DFT results

Within r²SCAN on HSE06 geometries, a complex of C at the O position and Y at the Hf position in monoclinic HfO₂ in P2₁/c (charge +2, spin 1/2, on the O site with 3 Hf at a mean 2.08 Å, about C1 symmetry, nucleus: Hf with 6 O at 2.06 to 2.22 Å and 1 C at 2.30 Å, 2.3 Å from the atom with the most spin) (remark: the isotropic part lacks core polarization) is found to have an A_iso(¹⁷⁷Hf) of 36.9 MHz and a ¹⁷⁷Hf anisotropic hyperfine parameter b (A∥ = a + 2b) of 11.1 MHz.